formula, space group, system, functional, result
ordered Ge₁.₅Si₁.₅N₄, R3, under uniaxial strain of -1.5% in the [0001] direction, HSE06, calculated bandgap 4.8 eV
K₂Cd₂STeSe, Cm, under biaxial strain of +1.5% in the (001) plane, CHGNet 0.3.0 (machine-learned potential), E_strain 0.714 meV atom⁻¹; average in-plane stress (tensile positive) 0.230 GPa
Mo₂Co₃Ag₂, R3m, -, MACE-MPA-0 (machine-learned potential), formation energy per atom 0.4 eV per atom
Co₃AgRu₃, I4mm, -, r²SCAN, calculated bandgap 0.0 eV